* Si0.5Ge0.5(100)-(2×1), with one H on each dimer atom versus amorphous SiO2 with 4.1 OH per nm², initial uptake of PCl3 with no inhibitor, under 10 Pa of precursor: transition-state theory on r2SCAN+rVV10 (no better than guessing on published processes) (remark: this method missed its lab check on sticking probabilities; first steps on ideal surfaces, not a film's selectivity; one patch of a glass that a learned potential made; the limits are for a further step that takes 1 s or no time; the slab has a lower form; this approach missed its lab check on selectivity; uptake on H-terminated SiGe may be too low) lower-bound Δlog₁₀(uptake rate) at 400 °C (H-terminated SiGe minus SiO2) -1.9, lower-bound Δlog₁₀(uptake rate) at 500 °C (H-terminated SiGe minus SiO2) -2.3, lower-bound Δlog₁₀(uptake rate) at 600 °C (H-terminated SiGe minus SiO2) -3.5, log10 uptake rate ratio (H-terminated SiGe over SiO2, 400 °C, upper bound) -0.6, log10 uptake rate ratio (H-terminated SiGe over SiO2, 500 °C, upper bound) -0.6, log10 uptake rate ratio (H-terminated SiGe over SiO2, 600 °C, upper bound) -0.5